a single Cu adatom on Al(111) | r2SCAN+rVV10 (remark: this method missed its lab check on metal adatoms) | adsorption energy from the free atom (negative if bound): -3.078 eV
single Cu adatom on bare α-quartz SiO2(0001), closed by siloxane bridges | r2SCAN+rVV10 (remark: this method missed its lab check on metal adatoms) | adsorption energy from the free atom (negative if bound): -0.259 eV
single Mo adatom supported on a MoSe2 monolayer sheet | r2SCAN+rVV10 (remark: this method missed its lab check on metal adatoms; functionals disagree on its spin) | adsorption energy from the free atom (negative if bound): -0.966 eV
single Cu adatom on S-covered Ir(111) (θ_S = 0.25 ML) | RPBE (remark: the same calculation in r2SCAN+rVV10 missed its lab check on metal adatoms; the added element's arrangement is assumed) | adsorption energy from the free atom (negative if bound): -2.330 eV
single Cu adatom on the Ta(110) surface whose outermost layer is one-quarter Si | RPBE (remark: the same calculation in r2SCAN+rVV10 missed its lab check on metal adatoms; the added element's arrangement is assumed) | adsorption energy from the free atom (negative if bound): -3.236 eV
lone Al adatom on Cl/Si(111) with every first-layer Si atom bearing one Cl | r2SCAN+rVV10 (remark: this method missed its lab check on metal adatoms; may depend on the cell and k-mesh) | adsorption energy from the free atom (negative if bound): -1.554 eV
one adsorbed Rh atom on the bare (110) surface of InAs | DFT (PBEsol) (remark: the same calculation in r2SCAN+rVV10 missed its lab check on metal adatoms; the adatom is metastable, as it's lower once it enters or rearranges the surface; it lies within the top layers, so is no ordinary adatom) | adsorption energy from the free atom (negative if bound): -5.165 eV
a single Co adatom on Co(0001) with Ni in a quarter of its top layer | RPBE (remark: the same calculation in r2SCAN+rVV10 missed its lab check on metal adatoms; the added element's arrangement is assumed) | adsorption energy from the free atom (negative if bound): -3.330 eV
single Ti adatom on TiN(111) with 1 ML of O occupying the sites of the next N layer | r2SCAN+rVV10 (remark: this method missed its lab check on metal adatoms; an idealized termination) | adsorption energy from the free atom (negative if bound): -5.251 eV
single Cu adatom on a pseudomorphic Ni overlayer two atomic layers thick on Cu(100) | r2SCAN+rVV10 (remark: this method missed its lab check on metal adatoms; the added element's arrangement is assumed) | adsorption energy from the free atom (negative if bound): -3.762 eV
a single Ir adatom on W(211) | DFT (PBEsol) (remark: the same calculation in r2SCAN+rVV10 missed its lab check on metal adatoms) | adsorption energy from the free atom (negative if bound): -8.662 eV
one adsorbed Ir atom on the bare (10-10) surface of AlN | HSE06+D3(BJ)//r2SCAN+rVV10 (remark: the same calculation in r2SCAN+rVV10 missed its lab check on metal adatoms) | adsorption energy from the free atom (negative if bound): -3.740 eV
single titanium atom on the ruthenium (0001) surface covered by a full monolayer of hydrogen at fcc hollow sites | r2SCAN+rVV10 (remark: this method missed its lab check on metal adatoms) | adsorption energy from the free atom (negative if bound): -4.923 eV
a single Cu adatom on graphene | r2SCAN+rVV10 (remark: this method missed its lab check on metal adatoms) | adsorption energy from the free atom (negative if bound): -0.622 eV
Cu/1T-SnS2 monolayer (single adatom) | rev-vdW-DF2 (remark: the same calculation in r2SCAN+rVV10 missed its lab check on metal adatoms) | adsorption energy from the free atom (negative if bound): -2.930 eV
isolated N adatom on clean Ta-terminated θ-TaN(0001) | r2SCAN+rVV10 (remark: not checked against measurements; the program warned about an electronic state; the slab's magnetism may be an artefact) | adsorption energy from the free atom (negative if bound): -7.728 eV